First-principles data

C6Cr23 in Fm-3m, no. 225; r2SCAN; states at the Fermi level 0.51 per eV per atom
trizinc tellurate (Zn3TeO6) in P21/c, no. 14; r2SCAN; electron density of states mass 0.26 m_e; effective density of conduction states at 300 K 3.2e+18 per cm³; distance to the next conduction band 2.36 eV; hole mass 4.1 m_e; hole density of states mass 3.9 m_e; effective density of valence states at 300 K 1.9e+20 per cm³
CrRuSiV in F-43m, no. 216; r2SCAN; electrons per atom (filled shells, V 3d) 3.8; band centre from the Fermi level (filled shells, V 3d) -2.68 eV; electrons per atom (filled shells, Cr 3d) 5.3; band centre from the Fermi level (filled shells, Cr 3d) -2.12 eV; electrons per atom (filled shells, Ru 4d) 7.4; band centre from the Fermi level (filled shells, Ru 4d) -3.58 eV
uranium monobismuthide (UBi) in Pm-3m, no. 221; r2SCAN+rVV10; site moments (U) 2.79 μB; site moments (Bi) -0.23 μB [measured: UBi (Fm-3m): ordered moment 3 μB (for U, neutron diffraction)]
O6SrTeV in P312, no. 149; r2SCAN; elastic constant (C11) 235 GPa; elastic constant (C12) 123 GPa; elastic constant (C13) 52.1 GPa; elastic constant (C33) 111 GPa; elastic constant (C44) 38.2 GPa; elastic constant (C15) -20.1 GPa
Hf3O12Sr4Ti in P-1, no. 2; r2SCAN; electrons per atom (filled shells, Hf 5d) 1.8; band centre from the valence band top (filled shells, Hf 5d) -2.83 eV; electrons per atom (filled shells, Ti 3d) 2.0; band centre from the valence band top (filled shells, Ti 3d) -2.85 eV; electrons per atom (filled shells, O 2p) 5.1; band centre from the valence band top (filled shells, O 2p) -1.78 eV
Cl7Sb2Tl in P-1, no. 2; r2SCAN+rVV10; nearest neighbours (Sb–Cl) 2.43 Å; nearest neighbours (Tl–Cl) 3.20 Å
In5NiPd4 in P4/mmm, no. 123; r2SCAN; mean Bader charge (Ni) -0.34 e; mean Bader charge (Pd) -0.62 e; mean Bader charge (In) 0.56 e